Simulation summary

[r2SCAN+rVV10] M-phase (P21/c) ZrO2 (-101) film with 10 layers of metal ions and vacuum on both sides, zero adsorbate coverage (remark: not checked against measurements): spacing between cation layers 1 and 2 (counted from the surface, mean of both faces) = 1.738 Å, spacing between cation layers 2 and 3 (counted from the surface, mean of both faces) = 1.863 Å, spacing between cation layers 3 and 4 (counted from the surface, mean of both faces) = 2.014 Å, spacing between cation layers 4 and 5 (counted from the surface, mean of both faces) = 1.949 Å, spacing between cation layers 5 and 6 (counted from the surface, mean of both faces) = 1.966 Å
[r2SCAN+rVV10] a free-standing (011) film of 8 cation layers cut from polar orthorhombic (Pca21) HfO2, polar axis c, at +1.5% biaxial strain, bare (remark: not checked against measurements; it may have no barrier to the lower form; only metastable): spacing between cation layers 1 and 2 (counted from the polarization's positive face) = 1.290 Å, spacing between cation layers 2 and 3 (counted from the polarization's positive face) = 2.049 Å, spacing between cation layers 3 and 4 (counted from the polarization's positive face) = 1.646 Å, spacing between cation layers 4 and 5 (counted from the polarization's positive face) = 2.035 Å, spacing between cation layers 5 and 6 (counted from the polarization's positive face) = 1.450 Å, spacing between cation layers 6 and 7 (counted from the polarization's positive face) = 2.062 Å
[r2SCAN+rVV10] unsupported (110) nanosheet comprising 6 cationic layers of t-Hf0.5Zr0.5O2 (P42/nmc), indexed with a = 3.6 Å, b = 3.6 Å, c = 5.2 Å, alternating Hf/Zr layers, coverage of 1 NH3 per 26 Å² surface cell on each side (remark: not checked against measurements; it may have no barrier to the lower form; only metastable): spacing between cation layers 1 and 2 (counted from the surface, mean of both faces) = 2.569 Å, spacing between cation layers 2 and 3 (counted from the surface, mean of both faces) = 2.502 Å, spacing between cation layers 3 and 4 (counted from the surface, mean of both faces) = 2.594 Å